DFT results

crystal	functional	remark	result
interstitial H in amorphous In-Ga oxide (In:Ga = 1:2)	HSE06 hybrid DFT	a learned potential made the glass; not checked against measurements; the RPA puts such levels lower in energy; some of its traps are shallow in r2SCAN, and may ionise in a larger cell	standard deviation over sites of the transition level (+1/-1) 0.22 eV; standard deviation over sites of the transition level (+1/-1, after any downhill hop at each charge) 0.22 eV
amorphous indium zinc oxide (In:Zn = 2:1 in atomic ratio) with interstitial hydrogen	HSE06 hybrid DFT	a learned potential made the glass; not checked against measurements; the RPA puts such levels lower in energy; some of its traps are shallow in r2SCAN, and may ionise in a larger cell	standard deviation over sites of the transition level (+1/-1) 0.25 eV; standard deviation over sites of the transition level (+1/-1, after any downhill hop at each charge) 0.25 eV; standard deviation over sites of the transition level (+1/-1, counting only the hydride at -1) 0.23 eV
substitutional fluorine impurity (F_O) in amorphous InGaZnO₄ prepared by melt quenching at 3 K/ps	r2SCAN meta-GGA	a learned potential made the glass; not checked against measurements; some sites trap no further electrons; some of its traps are shallow in r2SCAN, and may ionise in a larger cell	standard deviation over sites of the transition level (+1/-1) 0.24 eV
O_i in a-In-Ga-Zn-O (In:Ga:Zn = 3:1:2)	r2SCAN meta-GGA	a learned potential made the glass; not checked against measurements, and a related check on crystals missed	standard deviation over sites of the transition level (0/-2) 0.14 eV; standard deviation over sites of the transition level above valence band (0/-2) 0.13 eV
fluorine incorporated in place of oxygen in an amorphous Ga-Zn-O network (Ga-to-Zn ratio of 1 to 5)	HSE06 (relaxed in HSE06)	a learned potential made the glass; not checked against measurements; some of its traps are shallow in r2SCAN, and may ionise in a larger cell	standard deviation over sites of the transition level (+1/-1) 0.26 eV
O_i in a-In-Ga-Zn-O (In:Ga:Zn = 1:4:1)	HISS	a learned potential made the glass; not checked against measurements, and a related check on crystals missed	standard deviation over sites of the transition level (0/-2) 0.28 eV; standard deviation over sites of the transition level above valence band (0/-2) 0.36 eV
chlorine incorporated in place of oxygen in an amorphous In-Zn-O network (In-to-Zn ratio of 5 to 1)	HSE06 hybrid DFT	a learned potential made the glass; not checked against measurements; some sites trap no further electrons; some of its traps are shallow in r2SCAN, and may ionise in a larger cell	standard deviation over sites of the transition level (+1/-1) 0.23 eV
V_O filled by one H in amorphous In-Zn-O, In:Zn = 1:3	HSE06 (relaxed in HSE06)	a learned potential made the glass; not checked against measurements; the RPA puts such levels lower in energy; some of its traps are shallow in r2SCAN, and may ionise in a larger cell	standard deviation over sites of the transition level (+1/-1) 0.25 eV; standard deviation over sites of the transition level (+1/-1, after any downhill hop at each charge) 0.26 eV
V_O filled by one H in amorphous In-Ga-O, In:Ga = 3:1	HSE06 (relaxed in HSE06)	a learned potential made the glass; not checked against measurements; the RPA puts such levels lower in energy; leaves out sites that trap nothing; some of its traps are shallow in r2SCAN, and may ionise in a larger cell	standard deviation over sites of the transition level (+1/-1) 0.35 eV; standard deviation over sites of the transition level (+1/-1, after any downhill hop at each charge) 0.37 eV
substitutional nitrogen impurity (N_O) in amorphous In-Ga-Zn-O of composition In:Ga:Zn = 3:2:1	HSE06 (relaxed in HSE06)	a learned potential made the glass; not checked against measurements, and a related check on crystals missed	standard deviation over sites of the transition level (+1/-1) 0.26 eV; standard deviation over sites of the transition level (+1/0) 0.35 eV; standard deviation over sites of the transition level (0/-1) 0.32 eV; standard deviation over sites of the transition level above valence band (+1/-1) 0.25 eV; standard deviation over sites of the transition level above valence band (+1/0) 0.33 eV; standard deviation over sites of the transition level above valence band (0/-1) 0.33 eV
substitutional chlorine impurity (Cl_O) in amorphous In-Ga-Zn-O of composition In:Ga:Zn = 2:2:1	HSE06 hybrid DFT	a learned potential made the glass; not checked against measurements; some of its traps are shallow in r2SCAN, and may ionise in a larger cell	standard deviation over sites of the transition level (+1/-1) 0.24 eV
V_O filled by one H in amorphous In-Zn-O, In:Zn = 1:2	HISS	a learned potential made the glass; not checked against measurements; some of its traps are shallow in r2SCAN, and may ionise in a larger cell	standard deviation over sites of the transition level (+1/-1) 0.28 eV; standard deviation over sites of the transition level (+1/-1, after any downhill hop at each charge) 0.25 eV